Calculated properties

[rev-vdW-DF2] Ta(110) (clean surface), ordered monolayer of the thiol C11H24OS (R-SH → RS* + ½ H2, R = 11-hydroxyundecyl), molecular coverage 4.35 nm⁻², 1 per periodic cell (remark: this kind of calculation missed its lab check): molecular layer thickness, taken as the vertical distance from the uncoated surface's top atom to the layer's top atom, H not counted = 14.0 Å
[r2SCAN ΔSCF on r2SCAN+rVV10 geometries] pristine GaAs(110), Ga atom (in C4H10Ga; bonded to 2 C, and to 2 As of the surface) of reacted GaEt3 (split into C4H10Ga (on As) and C2H5 (on Ga)), θ = 0.74 nm⁻² (remark: not checked against measurements; other products may be lower): ΔBE Ga 2p3/2 vs. isolated GaEt3 molecule (Ga bonded to 3 C) = -0.96 eV, initial-state part of the Ga 2p3/2 shift (relative to Ga bonded to 3 C in gaseous GaEt3) = 1.26 eV, final-state (screening) part of the Ga 2p3/2 shift (relative to Ga bonded to 3 C in gaseous GaEt3) = -2.22 eV
[HSE06 on r2SCAN geometries] amorphous Ga-Zn-O with Ga:Zn = 5:1, O atom (bonded to 2 Ga and 1 Zn; 3.92 Å from the defect) at an O vacancy (charge +2; the missing O was bonded to 3 Ga; nearest metals Ga at 2.2 Å, Ga at 2.5 Å, Ga at 2.6 Å, Ga at 3.1 Å and Zn at 3.1 Å) (remark: such values missed their lab check; a learned potential made the glass; the sign means little, as η is near 1): ¹⁷O quadrupole coupling C_Q (eQV_zz/h) = 4.05 MHz
[LAK on r2SCAN geometries] amorphous In-Zn-O with In:Zn = 1:1, O atom (bonded to 3 In and 1 Zn; 3.75 Å from the defect) at interstitial H (charge -1; as a hydroxyl; nearest metals Zn at 2.5 Å, Zn at 2.5 Å, In at 2.6 Å, In at 2.9 Å and In at 3.1 Å) (remark: such values missed their lab check; a learned potential made the glass; it may ionize in a larger cell; metals trap two of the electrons, and in HSE06 such forms are almost never as stable as charge +1; includes a lasting rearrangement of the glass): ¹⁷O quadrupole coupling C_Q (eQV_zz/h) = -3.07 MHz
[RPBE//rev-vdW-DF2] the reaction Mo(CO)2* → Mo(CO)* + CO* on Mo(110) precovered with 11.6 C per nm², 1.12 nm² cell (remark: the surface itself rearranges; the layer rearranges into a lower form than its reference; the layer has a lower arrangement that the search missed; counts from the reactant's rearranged layer; the search may have missed a lower arrangement of the layer; may include a further rebuilding of the surface): activation energy (Ea) relative to the adsorbed reactant state = 1.30 eV, reverse activation barrier from the separately adsorbed products = 1.01 eV
[r2SCAN+rVV10] amorphous Si52N56H16 (a model of Si-rich SiN:H at 13 at.% H concentration), one NH3 molecule, bottleneck of one cell, centre to nearest atom in the undisturbed glass: 1.57 Å, closest contact: H–H 1.31 Å, transition state (remark: the glass is a bond-switching model; bonds of the glass change; for the intact gas, which may also react with the glass; the gas only turns or shifts at the saddle; a lower path may be missing): guest harm. vib. freq. (7th highest, glass fixed) = 910 cm⁻¹, guest harm. vib. freq. (8th highest, glass fixed) = 880 cm⁻¹, guest harm. vib. freq. (9th highest, glass fixed) = 710 cm⁻¹, guest harm. vib. freq. (10th highest, glass fixed) = 360 cm⁻¹, guest harm. vib. freq. (11th highest, glass fixed) = 270 cm⁻¹
[G0W0@ωB97X-D3(BJ)//ωB97X-D3(BJ)] gaseous Ti(SiH3)Cl3, name: trichloro(silyl)titanium (remark: not checked against measurements): vertical ionization energy from occupied level 7 (counted from the HOMO, degenerate levels as one) = 13.9 eV, vertical ionization energy from occupied level 8 (counted from the HOMO, degenerate levels as one) = 18.1 eV, vertical ionization energy from occupied level 9 (counted from the HOMO, degenerate levels as one) = 24.8 eV
[harmonic transition-state theory on r2SCAN+rVV10//rev-vdW-DF2] the reaction Ni(acac)2* + H* → Ni(acac)* + Hacac* on Ni/Si-terminated NiSi(010) (axes b < a < c), Hacac: acetylacetone (enol), acac: acetylacetonate (remark: the same calculation in rev-vdW-DF2 missed its lab check on barriers; the surface itself rearranges; only an estimate, as no saddle converged): log10 of the site-normalized backward rate constant in s⁻¹ at unit coverages, 300 °C = -0.3
[r²SCAN] amorphous In-Ga-O with In:Ga = 2:1, H on metal at interstitial H (charge -1) (remark: such values missed their lab check, which had only other elements; a learned potential made the glass; some sites aren't minima in HSE06; some sites include a lasting rearrangement of the glass; most sites probably have a lower form): mean absolute value of C_Q(H-2) over the 14 sites bonded to 2 In = 0.054 MHz, mean absolute value of C_Q(H-2) over the 3 sites bonded to 3 In = 0.043 MHz, mean ²H abs(C_Q), 8 sites bonded to 1 In and 1 Ga = 0.067 MHz
[PBEsol on r2SCAN geometries] Ag (silver) in Fm-3m, titanium substitutional: μ(Ti) = 0 μB
[ωB97M-V/SMD//B3LYP-D4] the first transition state in the aqueous oxidation of the Ge-Ge bond of Ge(OH)3-GeH3 (a cluster model of germanium) by H2O2 with F⁻, 3 further explicit waters, etchant at 1 mol/L, its parts already together, multistep oxidation; at this point: Ge-O forms and H transfer: WBI of the Ge–Ge bond to the leaving group = 0.91, intrinsic atomic orbital (IAO) charge on the Ge center = 1.32 e, leaving Ge atom charge (IAO) = 0.28 e, WBI of the forming Ge–O bond = 0.22
[r2SCAN+rVV10//rev-vdW-DF2] Al(N(CH3)2)2Cp on the Al-terminated Ni2Al3(10-11) slab (remark: the same calculation in rev-vdW-DF2 missed its lab check on binding energies; an adsorbate's ring lies on the surface, and has nearly left its metal): ΔG_ads (harmonic approximation, 200 °C, 10 Pa) = -1.75 eV, ΔG_ads (harmonic approximation, 300 °C, 10 Pa) = -1.37 eV, ΔG_ads (harmonic approximation, 400 °C, 10 Pa) = -1.01 eV
[PBEsol on HSE06 geometries] MgO in Fm-3m, Pt on Mg's site, charge -1, spin 1/2, about D4h symmetry, nucleus: Mg with 6 O at 1.89 to 2.14 Å, 4.34 Å from the atom with the most spin, mean of 2 alike: ²⁵Mg NQCC = -14.4 MHz, site spin magnetisation (Voronoi-cell integration) = -0.001 electrons
[B3LYP-D4/C-PCM with no outer waters] aqueous [Zr(C2H3O3)(OH)(H2O)5]²⁺ ion, dodecahedral, singlet, ligand bound by 1 alcohol OH and 1 carboxyl O, protonated at coordinated alcohol O; ligand, in any protonation state: glycolate: zirconium–carboxyl oxygen bond length = 2.116 Å, Zr–OH_alcohol distance to the ligand = 2.291 Å, Zr–OH bond length = 1.980 Å, d_min(Zr–OH2) = 2.273 Å, longest Zr–O(aqua) distance = 2.364 Å
[RPBE at r2SCAN's lattice] w-aluminum nitride, complex formed by silicon incorporated on the aluminum sublattice and a nitrogen monovacancy, charge +1, Cs symmetry, atom: the defect's Si, with 3 N as neighbours: highest single-atom vibrational wavenumber with all other atoms frozen = 462 cm⁻¹
[ωB97X-D3(BJ)] transition state of the gas-phase ligand exchange Ir(acac)(cod) + AlI3 → Ir(cod)I + Al(acac)I2, singlet path, step 1 of 2; acac: acetylacetonate, cod: 1,5-cyclooctadiene: modulus of the imaginary frequency ω‡ = 56 cm⁻¹, Ir···Al separation in the additional bonding contact between the reactants = 2.48 Å, bond order (Mayer) of the additional Ir···Al bonding interaction between the reactants = 0.50, Hirshfeld fragment charge (first reactant) = 0.20 e